Calculated properties

We ran r2SCAN+rVV10 on R3m MoS2(0001) on F-43m BP(111)B and found that its ideal work of separation is 0.53 J/m^2, its minimum interfacial distance is 1.97 angstrom and its interfacial dipole is -0.40 eV.

We ran HSE06 + spin-orbit coupling on the In0.375Ga0.625P/Ge heterojunction, pseudomorphic on Ge(110) (remark: this method failed a lab check: barrier for electrons) and found that its barrier height for electrons going from In0.375Ga0.625P to Ge is -0.249 eV.

When CuInS2(110) (I-42d) with an AlP(110) (F-43m) overlayer is calculated with r2SCAN+rVV10, the barrier height for holes going from AlP to CuInS2 is -0.75 eV.

When YP(100) (Fm-3m) on top of NdSe(100) (Fm-3m) is calculated with r2SCAN+rVV10, the ideal work of separation is 0.94 J/m^2, the minimum interfacial distance is 2.95 angstrom and the work function difference (YP minus NdSe) is 1.52 eV.